Q: What does PBEsol give for FeRh<sub>4</sub>ZnPb<sub>2</sub> (space group P4/mmm, tetragonal)?
A: The bulk modulus is 178 GPa.